Relaxed structures from a DFT study of the ligand transfer F* + SiFCl3 → Cl* + SiF2Cl2, which hands Cl to a top Hf atom (originally bonded to 5 F and 3 O) on fluorinated monoclinic HfO2(-111), with 18.3 F per nm²

They can include metastable forms and reference structures, such as a clean host or a free molecule. Learned potentials proposed many of the starting structures, and made any amorphous part.

A slab (Cl3F49Hf36O48Si), relaxed in r2SCAN+rVV10 with the first 48 atoms held:
137
Lattice="11.8704 0 0 -4.9449 11.0328 0 0 0 27.5" pbc="T T F"
F 9.338 1.95 6.002
F 3.736 5.632 6
F -1.868 9.308 6
F 6.496 1.331 6.55
F 0.893 5.012 6.549
F 7.156 8.689 6.55
F 2.478 2.904 6.79
F 8.741 6.584 6.793
F 3.136 10.257 6.793
F -0.059 2.375 6.91
F 6.208 6.051 6.912
F 0.603 9.726 6.913
F 7.902 3.656 7.112
F 2.297 7.333 7.113
F -3.308 11.009 7.113
F 10.588 0.273 7.436
F 4.982 3.952 7.436
F -0.624 7.63 7.437
O 4.238 0.622 7.831
Hf 9.644 2.478 7.787
O -1.368 4.301 7.831
Hf 4.039 6.155 7.787
O 4.898 7.978 7.832
Hf -1.566 9.832 7.786
Hf 6.326 0.195 8.047
Hf 0.721 3.875 8.045
Hf 6.986 7.552 8.046
Hf 3.796 2.488 8.232
Hf -1.809 6.166 8.234
Hf 4.457 9.844 8.233
F 8.348 0.873 8.5
F 2.743 4.551 8.499
F -2.862 8.229 8.502
Hf 0.484 0.349 8.714
Hf 6.749 4.027 8.713
Hf 1.143 7.705 8.713
F 1.806 2.053 8.871
O 5.873 2.157 8.941
F 8.072 5.729 8.873
O 0.267 5.835 8.941
F 2.467 9.407 8.875
O 6.533 9.512 8.942
O -0.677 2.062 9.205
O 5.588 5.74 9.205
O -0.017 9.419 9.206
O 8.494 3.226 9.455
O 2.889 6.904 9.455
O -2.716 10.583 9.456
O 3.813 2.91 10.169
O -1.793 6.596 10.168
O 4.473 10.268 10.183
O 6.61 0.205 10.495
O 0.995 3.878 10.471
O 7.257 7.564 10.482
O 0.209 0.251 10.818
O 6.478 3.924 10.816
O 0.872 7.608 10.815
Hf 5.503 1.973 11.093
Hf -0.102 5.649 11.085
Hf 6.159 9.332 11.106
O 4.21 0.421 11.266
Hf -0.292 2.313 11.294
O -1.399 4.098 11.251
Hf 5.972 5.99 11.294
O 4.87 7.775 11.283
Hf 0.372 9.67 11.3
O 9.632 1.685 11.54
Hf 8.533 3.474 11.507
O 4.024 5.36 11.523
Hf 2.922 7.142 11.509
O -1.574 9.042 11.539
Hf -2.679 10.827 11.514
Hf 8.355 0.124 11.74
Hf 2.74 3.808 11.71
Hf -2.864 7.486 11.71
O 1.763 1.853 11.982
O 8.02 5.533 11.978
O 2.43 9.198 11.992
O 1.632 5.576 12.324
O -3.96 9.261 12.336
O 7.25 1.9 12.354
O 4.433 2.871 12.633
O -1.175 6.531 12.631
O 5.089 10.213 12.682
O -0.249 2.597 13.341
O 5.991 6.214 13.349
O 0.413 9.932 13.347
O 2.641 0.052 13.612
O 8.915 3.747 13.594
O 3.28 7.351 13.606
O 2.37 3.634 13.85
O -3.234 7.29 13.841
F 0.161 0.086 13.909
F 0.816 7.41 13.931
O 3.027 10.96 13.889
F 6.436 3.725 13.951
Hf 1.49 1.774 14.076
Hf 7.75 5.442 14.08
Hf 2.149 9.101 14.078
F 5.478 1.245 14.318
F -0.108 4.911 14.326
F 6.186 8.543 14.303
Hf 4.433 3.294 14.582
Hf -1.167 6.956 14.572
Hf 5.135 10.642 14.635
Hf 7.529 1.908 14.7
Hf 1.926 5.599 14.741
Hf -3.657 9.257 14.741
O 9.612 1.498 14.87
O -1.564 8.835 14.913
Hf -1.412 3.319 15.021
O 4.002 5.164 14.983
Hf 4.86 6.982 15.032
Hf -0.739 10.669 15.044
F 3.946 9.103 15.302
F 3.233 1.835 15.381
F -2.358 5.493 15.382
F 0.319 2.1 15.681
F 6.607 5.822 15.692
F 1.007 9.481 15.689
F 8.313 3.368 15.891
F 2.698 7.075 15.919
F -2.815 10.706 15.928
F 5.708 2.928 16.047
F 0.153 6.568 16.022
F 6.617 10.154 15.952
F 7.252 0.827 16.227
F 1.74 4.448 16.235
F 8.125 8.069 16.225
F 4.538 0.155 16.83
F -1.119 3.778 16.83
F 5.181 7.537 16.818
F 4.552 10.922 17.002
Si 4.132 10.721 18.547
Cl 2.57 9.475 18.573
Cl 8.635 1.518 19.227
Cl 5.741 9.947 19.452

A slab (Cl3F49Hf36O48Si), relaxed in r2SCAN+rVV10 with the first 48 atoms held:
137
Lattice="11.8704 0 0 -4.9449 11.0328 0 0 0 27.5" pbc="T T F"
F 9.338 1.95 6.002
F 3.736 5.632 6
F -1.868 9.308 6
F 6.496 1.331 6.55
F 0.893 5.012 6.549
F 7.156 8.689 6.55
F 2.478 2.904 6.79
F 8.741 6.584 6.793
F 3.136 10.257 6.793
F -0.059 2.375 6.91
F 6.208 6.051 6.912
F 0.603 9.726 6.913
F 7.902 3.656 7.112
F 2.297 7.333 7.113
F -3.308 11.009 7.113
F 10.588 0.273 7.436
F 4.982 3.952 7.436
F -0.624 7.63 7.437
O 4.238 0.622 7.831
Hf 9.644 2.478 7.787
O -1.368 4.301 7.831
Hf 4.039 6.155 7.787
O 4.898 7.978 7.832
Hf -1.566 9.832 7.786
Hf 6.326 0.195 8.047
Hf 0.721 3.875 8.045
Hf 6.986 7.552 8.046
Hf 3.796 2.488 8.232
Hf -1.809 6.166 8.234
Hf 4.457 9.844 8.233
F 8.348 0.873 8.5
F 2.743 4.551 8.499
F -2.862 8.229 8.502
Hf 0.484 0.349 8.714
Hf 6.749 4.027 8.713
Hf 1.143 7.705 8.713
F 1.806 2.053 8.871
O 5.873 2.157 8.941
F 8.072 5.729 8.873
O 0.267 5.835 8.941
F 2.467 9.407 8.875
O 6.533 9.512 8.942
O -0.677 2.062 9.205
O 5.588 5.74 9.205
O -0.017 9.419 9.206
O 8.494 3.226 9.455
O 2.889 6.904 9.455
O -2.716 10.583 9.456
O 3.812 2.91 10.168
O -1.793 6.595 10.168
O 4.473 10.267 10.182
O 6.609 0.204 10.494
O 0.995 3.878 10.471
O 7.258 7.564 10.483
O 0.21 0.25 10.818
O 6.477 3.924 10.816
O 0.872 7.609 10.815
Hf 5.502 1.973 11.093
Hf -0.102 5.649 11.085
Hf 6.159 9.332 11.105
O 4.21 0.42 11.267
Hf -0.293 2.313 11.293
O -1.398 4.097 11.251
Hf 5.972 5.99 11.295
O 4.87 7.776 11.283
Hf 0.372 9.669 11.301
O 9.631 1.684 11.538
Hf 8.532 3.473 11.506
O 4.024 5.361 11.524
Hf 2.922 7.144 11.511
O -1.575 9.041 11.54
Hf -2.679 10.826 11.513
Hf 8.354 0.124 11.738
Hf 2.739 3.809 11.709
Hf -2.864 7.485 11.711
O 1.762 1.853 11.981
O 8.02 5.531 11.978
O 2.429 9.199 11.994
O 1.633 5.578 12.325
O -3.96 9.26 12.34
O 7.249 1.899 12.353
O 4.431 2.87 12.632
O -1.174 6.531 12.632
O 5.091 10.217 12.68
O -0.253 2.591 13.341
O 5.993 6.211 13.35
O 0.414 9.932 13.351
O 2.642 0.052 13.612
O 8.918 3.745 13.59
O 3.284 7.36 13.607
O 2.367 3.634 13.849
O -3.234 7.287 13.843
F 0.161 0.084 13.915
F 6.433 3.723 13.947
F 0.817 7.411 13.932
O 3.029 10.962 13.885
Hf 1.49 1.772 14.074
Hf 7.751 5.437 14.083
Hf 2.15 9.103 14.086
F 5.473 1.246 14.316
F -0.106 4.908 14.323
F 6.181 8.542 14.299
Hf 4.43 3.295 14.58
Hf -1.167 6.957 14.571
Hf 5.129 10.644 14.631
Hf 7.523 1.906 14.704
Hf 1.924 5.599 14.742
Hf -3.661 9.256 14.737
O 9.609 1.498 14.889
O -1.569 8.835 14.915
Hf -1.414 3.319 15.014
O 4 5.165 14.981
Hf 4.86 6.983 15.033
Hf -0.741 10.668 15.046
F 3.945 9.116 15.32
F 3.229 1.837 15.382
F -2.352 5.489 15.381
F 0.325 2.11 15.679
F 6.607 5.817 15.692
F 1.006 9.482 15.695
F 8.296 3.382 15.88
F 2.696 7.079 15.915
F -2.826 10.708 15.925
F 5.704 2.93 16.046
F 0.152 6.562 16.02
F 6.6 10.147 15.952
F 7.247 0.818 16.219
F 1.739 4.448 16.236
F 8.116 8.071 16.222
F 4.526 0.157 16.831
F -1.137 3.754 16.834
F 5.178 7.515 16.822
F 4.546 10.929 17.074
Si 9.77 0.265 18.617
Cl -0.152 0.704 18.766
Cl 8.623 1.849 19.038
Cl 4.321 9.674 19.674

A slab (Cl3F49Hf36O48Si), relaxed in r2SCAN+rVV10 with the first 48 atoms held:
137
Lattice="11.8704 0 0 -4.9449 11.0328 0 0 0 27.5" pbc="T T F"
F 9.338 1.95 6.002
F 3.736 5.632 6
F -1.868 9.308 6
F 6.496 1.331 6.55
F 0.893 5.012 6.549
F 7.156 8.689 6.55
F 2.478 2.904 6.79
F 8.741 6.584 6.793
F 3.136 10.257 6.793
F -0.059 2.375 6.91
F 6.208 6.051 6.912
F 0.603 9.726 6.913
F 7.902 3.656 7.112
F 2.297 7.333 7.113
F -3.308 11.009 7.113
F 10.588 0.273 7.436
F 4.982 3.952 7.436
F -0.624 7.63 7.437
O 4.238 0.622 7.831
Hf 9.644 2.478 7.787
O -1.368 4.301 7.831
Hf 4.039 6.155 7.787
O 4.898 7.978 7.832
Hf -1.566 9.832 7.786
Hf 6.326 0.195 8.047
Hf 0.721 3.875 8.045
Hf 6.986 7.552 8.046
Hf 3.796 2.488 8.232
Hf -1.809 6.166 8.234
Hf 4.457 9.844 8.233
F 8.348 0.873 8.5
F 2.743 4.551 8.499
F -2.862 8.229 8.502
Hf 0.484 0.349 8.714
Hf 6.749 4.027 8.713
Hf 1.143 7.705 8.713
F 1.806 2.053 8.871
O 5.873 2.157 8.941
F 8.072 5.729 8.873
O 0.267 5.835 8.941
F 2.467 9.407 8.875
O 6.533 9.512 8.942
O -0.677 2.062 9.205
O 5.588 5.74 9.205
O -0.017 9.419 9.206
O 8.494 3.226 9.455
O 2.889 6.904 9.455
O -2.716 10.583 9.456
O 3.811 2.913 10.17
O -1.794 6.592 10.171
O 4.472 10.267 10.174
O 6.604 0.204 10.483
O 0.994 3.879 10.477
O 7.261 7.557 10.479
O 0.211 0.251 10.816
O 6.477 3.927 10.816
O 0.871 7.607 10.815
Hf 5.501 1.973 11.09
Hf -0.101 5.65 11.088
Hf 6.165 9.326 11.09
O 4.211 0.42 11.266
Hf -0.293 2.311 11.298
O -1.396 4.097 11.266
Hf 5.972 5.988 11.297
O 4.872 7.775 11.273
Hf 0.369 9.666 11.299
O 9.63 1.684 11.537
Hf 8.531 3.471 11.512
O 4.025 5.362 11.532
Hf 2.924 7.147 11.513
O -1.577 9.04 11.538
Hf -2.68 10.826 11.514
Hf 8.344 0.127 11.719
Hf 2.737 3.809 11.715
Hf -2.866 7.486 11.716
O 1.76 1.853 11.987
O 8.024 5.529 11.987
O 2.423 9.203 11.991
O 7.244 1.901 12.342
O 1.637 5.58 12.33
O -3.963 9.258 12.331
O 4.43 2.868 12.637
O -1.175 6.538 12.638
O 5.095 10.218 12.644
O -0.261 2.562 13.352
O 5.996 6.22 13.353
O 0.404 9.915 13.351
O 2.655 0.055 13.605
O 8.913 3.727 13.604
O 3.305 7.393 13.607
F 0.173 0.06 13.923
O 2.366 3.625 13.856
F 6.435 3.726 13.942
O -3.239 7.294 13.855
F 0.827 7.406 13.937
O 3.031 10.969 13.858
Hf 1.492 1.762 14.085
Hf 7.752 5.436 14.085
Hf 2.151 9.109 14.092
F 5.486 1.225 14.311
F -0.11 4.895 14.32
F 6.164 8.556 14.302
Hf 4.44 3.288 14.577
Hf -1.163 6.96 14.575
Hf 5.117 10.64 14.577
Hf 7.522 1.901 14.734
Hf 1.916 5.583 14.762
Hf -3.687 9.252 14.763
O 9.607 1.476 14.944
Hf -1.414 3.302 15.035
O 4.002 5.156 14.978
Hf 4.854 6.981 15.039
O -1.596 8.831 14.952
Hf -0.748 10.658 15.036
F 3.244 1.834 15.383
F -2.354 5.498 15.379
F 3.932 9.169 15.357
F 0.329 2.111 15.691
F 6.604 5.807 15.693
F 0.983 9.47 15.686
F 8.312 3.373 15.904
F 2.708 7.072 15.908
F -2.876 10.736 15.908
F 5.758 2.877 16.02
F 0.166 6.547 16.015
F 6.493 10.188 15.981
F 7.312 0.753 16.224
F 1.745 4.434 16.253
F 8.046 8.092 16.251
F 4.513 0.153 16.821
F -1.104 3.807 16.826
F 5.176 7.515 16.822
F 2.759 9.33 17.858
Cl 9.711 0.387 18.233
Si 3.214 10.341 18.975
Cl 6.622 0.503 19.451
Cl 3.832 9.277 20.565

A slab (Cl3F49Hf36O48Si), relaxed in r2SCAN+rVV10 with the first 48 atoms held:
137
Lattice="11.8704 0 0 -4.9449 11.0328 0 0 0 27.5" pbc="T T F"
F 9.338 1.95 6.002
F 3.736 5.632 6
F -1.868 9.308 6
F 6.496 1.331 6.55
F 0.893 5.012 6.549
F 7.156 8.689 6.55
F 2.478 2.904 6.79
F 8.741 6.584 6.793
F 3.136 10.257 6.793
F -0.059 2.375 6.91
F 6.208 6.051 6.912
F 0.603 9.726 6.913
F 7.902 3.656 7.112
F 2.297 7.333 7.113
F -3.308 11.009 7.113
F 10.588 0.273 7.436
F 4.982 3.952 7.436
F -0.624 7.63 7.437
O 4.238 0.622 7.831
Hf 9.644 2.478 7.787
O -1.368 4.301 7.831
Hf 4.039 6.155 7.787
O 4.898 7.978 7.832
Hf -1.566 9.832 7.786
Hf 6.326 0.195 8.047
Hf 0.721 3.875 8.045
Hf 6.986 7.552 8.046
Hf 3.796 2.488 8.232
Hf -1.809 6.166 8.234
Hf 4.457 9.844 8.233
F 8.348 0.873 8.5
F 2.743 4.551 8.499
F -2.862 8.229 8.502
Hf 0.484 0.349 8.714
Hf 6.749 4.027 8.713
Hf 1.143 7.705 8.713
F 1.806 2.053 8.871
O 5.873 2.157 8.941
F 8.072 5.729 8.873
O 0.267 5.835 8.941
F 2.467 9.407 8.875
O 6.533 9.512 8.942
O -0.677 2.062 9.205
O 5.588 5.74 9.205
O -0.017 9.419 9.206
O 8.494 3.226 9.455
O 2.889 6.904 9.455
O -2.716 10.583 9.456
O 3.814 2.919 10.164
O -1.795 6.587 10.183
O 4.472 10.265 10.175
O 6.602 0.205 10.482
O 0.994 3.882 10.478
O 7.272 7.562 10.504
O 0.215 0.245 10.818
O 6.477 3.932 10.817
O 0.869 7.608 10.817
Hf 5.506 1.972 11.085
Hf -0.099 5.652 11.1
Hf 6.148 9.337 11.113
O 4.202 0.421 11.249
Hf -0.299 2.31 11.289
O -1.39 4.097 11.275
Hf 5.982 5.998 11.312
O 4.867 7.777 11.262
Hf 0.37 9.67 11.296
O 9.624 1.687 11.509
Hf 8.528 3.471 11.51
Hf 2.927 7.151 11.515
O -1.584 9.034 11.542
Hf -2.674 10.824 11.496
O 4.038 5.364 11.553
Hf 8.36 0.13 11.728
Hf 2.744 3.81 11.703
Hf -2.855 7.461 11.736
O 1.753 1.851 11.979
O 8.033 5.52 12.006
O 2.424 9.209 11.979
O 7.238 1.905 12.338
O 1.647 5.582 12.328
O -3.966 9.252 12.369
O 4.414 2.843 12.623
O -1.166 6.524 12.675
O 5.111 10.242 12.66
O 0.406 9.961 13.336
O -0.296 2.495 13.353
O 6.052 6.321 13.357
O 2.613 0.028 13.596
O 8.911 3.686 13.584
O 3.293 7.409 13.609
O 2.36 3.612 13.836
F 6.385 3.767 13.887
O -3.211 7.268 13.905
F 0.826 7.439 13.903
O 3.015 10.993 13.86
F 0.159 0.017 14.146
Hf 1.475 1.757 14.066
Hf 7.753 5.406 14.112
Hf 2.141 9.133 14.067
F 5.476 1.241 14.31
F -0.055 4.847 14.314
F 6.146 8.692 14.435
Hf 4.41 3.293 14.558
Hf -1.108 6.954 14.627
Hf -3.591 9.261 14.608
Hf 7.496 1.956 14.711
Hf 1.969 5.589 14.736
Hf 5.041 10.684 14.665
O 4.059 5.184 14.868
O -1.545 8.845 14.857
O 9.547 1.554 14.976
Hf -1.407 3.316 15.042
Hf -0.744 10.689 15.046
Hf 4.874 7.03 15.055
F -2.281 5.408 15.288
F 3.236 1.801 15.358
F 3.848 9.17 15.379
F 0.368 2.21 15.678
F 6.614 5.854 15.703
F 0.98 9.478 15.681
F 8.139 3.554 15.81
F 2.795 7.023 15.932
F -2.852 10.693 15.898
F 5.712 2.905 16.005
F 0.359 6.477 15.955
F 7.327 0.825 16.223
F 1.922 4.403 16.224
F 7.884 8.334 16.216
F 5.993 10.497 16.314
F 4.517 0.141 16.841
F 5.168 7.502 16.857
F -1.771 7.216 16.993
Cl -1.208 3.758 17.354
Si -2.294 7.292 18.516
Cl 7.908 6.22 18.673
Cl -2.481 9.22 18.98
F -1.142 6.649 19.352

A slab (Cl3F49Hf36O48Si), relaxed in r2SCAN+rVV10 with the first 48 atoms held:
137
Lattice="11.8704 0 0 -4.9449 11.0328 0 0 0 27.5" pbc="T T F"
F 9.338 1.95 6.002
F 3.736 5.632 6
F -1.868 9.308 6
F 6.496 1.331 6.55
F 0.893 5.012 6.549
F 7.156 8.689 6.55
F 2.478 2.904 6.79
F 8.741 6.584 6.793
F 3.136 10.257 6.793
F -0.059 2.375 6.91
F 6.208 6.051 6.912
F 0.603 9.726 6.913
F 7.902 3.656 7.112
F 2.297 7.333 7.113
F -3.308 11.009 7.113
F 10.588 0.273 7.436
F 4.982 3.952 7.436
F -0.624 7.63 7.437
O 4.238 0.622 7.831
Hf 9.644 2.478 7.787
O -1.368 4.301 7.831
Hf 4.039 6.155 7.787
O 4.898 7.978 7.832
Hf -1.566 9.832 7.786
Hf 6.326 0.195 8.047
Hf 0.721 3.875 8.045
Hf 6.986 7.552 8.046
Hf 3.796 2.488 8.232
Hf -1.809 6.166 8.234
Hf 4.457 9.844 8.233
F 8.348 0.873 8.5
F 2.743 4.551 8.499
F -2.862 8.229 8.502
Hf 0.484 0.349 8.714
Hf 6.749 4.027 8.713
Hf 1.143 7.705 8.713
F 1.806 2.053 8.871
O 5.873 2.157 8.941
F 8.072 5.729 8.873
O 0.267 5.835 8.941
F 2.467 9.407 8.875
O 6.533 9.512 8.942
O -0.677 2.062 9.205
O 5.588 5.74 9.205
O -0.017 9.419 9.206
O 8.494 3.226 9.455
O 2.889 6.904 9.455
O -2.716 10.583 9.456
O 3.814 2.919 10.164
O -1.795 6.587 10.183
O 4.472 10.265 10.175
O 6.602 0.204 10.482
O 0.994 3.882 10.478
O 7.272 7.562 10.504
O 0.215 0.245 10.818
O 6.477 3.932 10.817
O 0.869 7.608 10.817
Hf 5.506 1.972 11.084
Hf -0.099 5.652 11.1
Hf 6.148 9.337 11.113
O 4.202 0.421 11.249
Hf -0.299 2.311 11.289
O -1.39 4.097 11.275
Hf 5.982 5.998 11.312
O 4.867 7.777 11.263
Hf 0.37 9.67 11.296
O 9.624 1.687 11.509
Hf 8.528 3.471 11.51
Hf 2.927 7.151 11.515
O -1.584 9.034 11.543
Hf -2.674 10.824 11.496
O 4.038 5.364 11.553
Hf 8.36 0.129 11.728
Hf 2.744 3.81 11.702
Hf -2.855 7.461 11.737
O 1.754 1.851 11.978
O 8.033 5.52 12.006
O 2.424 9.209 11.979
O 7.238 1.905 12.338
O 1.647 5.582 12.328
O -3.965 9.252 12.369
O 4.414 2.843 12.622
O -1.166 6.524 12.676
O 5.112 10.242 12.66
O 0.406 9.963 13.336
O -0.296 2.495 13.352
O 6.053 6.322 13.357
O 2.613 0.029 13.596
O 8.91 3.685 13.584
O 3.292 7.408 13.61
O 2.361 3.613 13.835
F 6.385 3.768 13.886
O -3.211 7.269 13.907
F 0.825 7.441 13.901
O 3.016 10.993 13.86
F 0.16 0.018 14.145
Hf 1.476 1.758 14.065
Hf 7.753 5.407 14.112
Hf 2.141 9.133 14.067
F 5.477 1.242 14.309
F -0.054 4.846 14.314
F 6.147 8.691 14.436
Hf 4.41 3.294 14.558
Hf -1.108 6.955 14.627
Hf -3.591 9.262 14.611
Hf 7.497 1.957 14.709
Hf 1.971 5.591 14.733
Hf 5.042 10.685 14.664
O 4.06 5.185 14.867
O -1.545 8.846 14.858
O 9.549 1.554 14.976
Hf -1.407 3.316 15.042
Hf -0.743 10.691 15.045
Hf 4.875 7.03 15.056
F -2.279 5.406 15.285
F 3.237 1.801 15.357
F 3.849 9.171 15.379
F 0.369 2.212 15.678
F 6.616 5.857 15.703
F 0.98 9.478 15.681
F 8.14 3.554 15.81
F 2.795 7.024 15.933
F -2.851 10.695 15.899
F 5.712 2.906 16.005
F 0.361 6.478 15.953
F 7.328 0.825 16.22
F 1.926 4.404 16.221
F 7.886 8.338 16.22
F 5.995 10.495 16.313
F 4.523 0.148 16.837
F 5.166 7.499 16.859
F -1.773 7.208 16.985
Cl -1.207 3.757 17.354
Si -2.272 7.278 18.516
Cl 7.914 6.235 18.686
Cl -2.418 9.206 18.995
F -1.118 6.609 19.33
